DFT results

With r²SCAN, we obtain for the scandium hafnium nitride ScHfN2 (Fd-3m) a theoretical density of 9.11 g/cc, a signed distance to the hull of all other phases (positive above) of -3 meV atom⁻¹, a cohesive energy of the solid of 7.10 eV per atom and a total density of states (TDOS) at EF of 0.22 per eV per atom.